Calculated properties

## Al12Mn (space group Im-3, cubic), Co atom occupying a Mn lattice site (CoMn), 1 out of 4
WC results
density of states N(E) averaged over approximately EF ± 0.4 eV: 0.306 states/eV per atom

## In5NiY3 (space group P31m, trigonal)
HSE06 results
density of states N(E) averaged over approximately EF ± 0.4 eV: 0.284 states/eV per atom

## La5Mg4Sr (space group P4/mmm, tetragonal), Ca atom occupying a La lattice site (CaLa) (8-fold site), 1 out of 20
r2SCAN results
density of states N(E) averaged over approximately EF ± 0.4 eV: 1.103 states/eV per atom

## PtNi3Si4Ge4 (space group I4/mmm, tetragonal)
r2SCAN+rVV10 results
density of states N(E) averaged over approximately EF ± 0.4 eV: 0.301 states/eV per atom

## TaTi4Ge3 (space group I4/mcm, tetragonal), neutral Ta vacancy (VTa), 32 atoms per supercell
BEEF-vdW results
density of states N(E) averaged over approximately EF ± 0.4 eV: 0.912 states/eV per atom

## In2Ni2Ca (space group I4/mmm, tetragonal)
HSE06 results
density of states N(E) averaged over approximately EF ± 0.4 eV: 0.446 states/eV per atom

## ZnAgNiLa2 (space group P2_1/m, monoclinic)
rVV10 results
density of states N(E) averaged over approximately EF ± 0.4 eV: 0.811 states/eV per atom

## RuZr5Sb3 (space group P6_3/mcm, hexagonal), Ge atom occupying a Sb lattice site (GeSb), 1 out of 12
r2SCAN+SOC results
density of states N(E) averaged over approximately EF ± 0.4 eV: 0.653 states/eV per atom

## Cr3Ir (space group Pm-3n), Co substituting for Ir, 25% Co
LDA results
density of states N(E) averaged over approximately EF ± 0.4 eV: 1.277 states/eV per atom

## Sn2BaGe2 (space group I4/mmm, tetragonal), Sr atom occupying a Ba lattice site (SrBa), 1 out of 5
rev-vdW-DF2 results
density of states N(E) averaged over approximately EF ± 0.4 eV: 0.385 states/eV per atom

## MoVTi2C4 (space group R3m, rhombohedral)
HSE06 results
density of states N(E) averaged over approximately EF ± 0.4 eV: 0.341 states/eV per atom

## Ga2Ni4TiSc (space group P-6m2, hexagonal)
r2SCAN results
density of states N(E) averaged over approximately EF ± 0.4 eV: 0.650 states/eV per atom

## Pu4Sb3P (space group Pm-3m)
r2SCAN results
density of states N(E) averaged over approximately EF ± 0.4 eV: 1.281 states/eV per atom
spin polarization ratio near the Fermi energy: 96.08 %
maximum local spin moment: 5.112 Bohr magnetons
mixing energy relative to PuSb and PuP in the Fm-3m structure: 52.32 meV per atom

## L12 titanium trialuminide (space group Pm-3m, cubic), Pt atom occupying a Ti lattice site (PtTi), 1 out of 8
r2SCAN+rVV10 results
density of states N(E) averaged over approximately EF ± 0.4 eV: 0.441 states/eV per atom

## rock-salt GaP (space group Fm-3m)
MN12-SX results
remark: doubtful: the k-mesh, or the interpolation on it, may be too coarse
density of states N(E) averaged over approximately EF ± 0.4 eV: 0.406 states/eV per atom

## Mo2Si5C7 (space group R3m)
r2SCAN+SOC results
density of states N(E) averaged over approximately EF ± 0.4 eV: 0.253 states/eV per atom

## Al2CuNiIr2Zr2 (space group P-4m2, tetragonal), Hf atom occupying a Zr lattice site (HfZr), doped with 25% hafnium
PBEsol results
density of states N(E) averaged over approximately EF ± 0.4 eV: 0.622 states/eV per atom

## MoTaS2Te2 (space group P3m1, trigonal)
PBEsol results
density of states N(E) averaged over approximately EF ± 0.4 eV: 0.556 states/eV per atom
maximum local spin moment: 0.000 Bohr magnetons

## WTi4C4N (space group R-3m, rhombohedral), neutral C vacancy (VC) (next to 3 Ti and 3 W), 40 atoms per supercell
PBEsol results
density of states N(E) averaged over approximately EF ± 0.4 eV: 0.303 states/eV per atom

## CoIrTa4 (space group P4/mcc, tetragonal)
PBEsol results
density of states N(E) averaged over approximately EF ± 0.4 eV: 0.863 states/eV per atom

## V5S4 (space group I4/m, tetragonal), I atom occupying a S lattice site (I_S), 1 out of 12
LDA results
density of states N(E) averaged over approximately EF ± 0.4 eV: 0.714 states/eV per atom

## Ca2Pd4Ge3Si (space group P-4m2), neutral Si interstitial, 30-atom cell
PBEsol results
density of states N(E) averaged over approximately EF ± 0.4 eV: 0.453 states/eV per atom

## Sn2Ni (space group Fm-3m, cubic), neutral Ni interstitial (Ni_i), 24 atoms per supercell
WC results
density of states N(E) averaged over approximately EF ± 0.4 eV: 0.449 states/eV per atom

## SnGaZnSb3 (space group Imm2, orthorhombic), neutral Sn antisite on the Ga site (SnGa), 30 atoms per supercell
r2SCAN results
remark: doubtful
density of states N(E) averaged over approximately EF ± 0.4 eV: 0.155 states/eV per atom